With ωB97X-D3(BJ), we obtain for the product complex of the gas-phase protolysis Ti(N(CH3)2)4 + HCOOH → Ti(N(CH3)2)3(HCOO) + HN(CH3)2 (2S+1 = 1) a H–N distance (bond formed in the reaction) of 1.01 Å and a H-N Mayer bond order (bond formed by the reaction) of 0.94. Calculations on the reactant complex of the gas-phase reaction MoOF4 + Si(NH2)(OSiH3)3 → Mo(NHSi(OSiH3)3)(OH)F4 (singlet; second reactant: a molecular model of an amino group on oxide; surface modeled: silicon oxynitride) with ωB97X-D3(BJ) yield an interatomic distance R(H-N) for the bond cleaved during the reaction of 1.02 Å, a Mayer bond order of the H–N bond broken in the reaction of 0.91, a Mo–N distance (bond formed in the reaction) of 2.23 Å, a Mo-N Mayer bond order (bond formed by the reaction) of 0.57, a H–O distance (bond formed in the reaction) of 2.79 Å and a H-O Mayer bond order (bond formed by the reaction) of 0.00. With ωB97X-D3(BJ), we obtain for the encounter complex in the gas-phase addition reaction of MoO2I2 with NH3 yielding MoO(NH2)(OH)I2 (2S+1 = 1) an interatomic distance R(H-N) for the bond cleaved during the reaction of 1.02 Å, a Mayer bond order of the H–N bond broken in the reaction of 0.96, a Mo–N distance (bond formed in the reaction) of 2.39 Å, a Mo-N Mayer bond order (bond formed by the reaction) of 0.36, a H–O distance (bond formed in the reaction) of 3.06 Å and a H-O Mayer bond order (bond formed by the reaction) of 0.00. With ωB97X-D3(BJ), we obtain for the gas-phase reaction MoO2Br2 + cyclo[NHSiH2NHSiH2] → MoO2(cyclo[NSiH2NHSiH2])Br + HBr (second reactant: a molecular model of a silazane ring of two Si; surface modeled: silicon nitride) (remark: a structure keeps a stray imaginary mode) a R_H–N (reacting bond in reactant 2) of 1.00 Å and a Mayer bond order (MBO) of the reactive H–N bond in the second reactant of 0.96. With ωB97X-D3(BJ), we obtain for the transition state of the gas-phase reaction CoCp(CO) + cyclo[NHSiH2NHSiH2] → CoH(cyclo[NSiH2NHSiH2])Cp(CO) (singlet path; second reactant: a molecular model of a silazane ring of two Si; surface modeled: silicon nitride) a r(H–N) for the bond being broken of 1.54 Å, a MBO(H–N) for the breaking bond of 0.17, a distance between the Co and H atoms of the bond being made of 1.45 Å, a Co–H Mayer bond order (forming bond) of 0.70, a distance between the Co and N atoms of the bond being made of 1.90 Å and a Co–N Mayer bond order (forming bond) of 0.66. With ωB97X-D3(BJ), we obtain for the transition state of the gas-phase reaction Mo(CO)5 + cyclo[NHSiH2NHSiH2] → MoH(cyclo[NSiH2NHSiH2])(CO)5 (singlet path; second reactant: a molecular model of a silazane ring of two Si; surface modeled: silicon nitride) a r(H–N) for the bond being broken of 1.68 Å, a MBO(H–N) for the breaking bond of 0.13, a distance between the Mo and H atoms of the bond being made of 1.70 Å, a Mo–H Mayer bond order (forming bond) of 0.59, a distance between the Mo and N atoms of the bond being made of 2.18 Å and a Mo–N Mayer bond order (forming bond) of 0.50. With ωB97X-D3(BJ), we obtain for the gas-phase reaction HN(CH3)2 + Si(NH2)4 → NH3 + Si(NH2)3(N(CH3)2) (second reactant: a molecular model of an amino group; surface modeled: silicon nitride) a length of the newly formed H–N bond in the first product of 1.01 Å, a BO_Mayer(H–N) of the new bond in product 1 of 1.00, a d(Si–N) of the new bond in the second product of 1.72 Å, a MBO(Si–N) for the new bond in the second product of 1.11 and a Si Hirshfeld charge (product 2) of 0.47 e.